Computed values

With BEEF-vdW, we obtain for a neutral vacant Ag site (Va_Ag) in AgCu2 (Fd-3m, cubic) (24-atom supercell, Ag-rich conditions) a formation energy of 1.22 eV.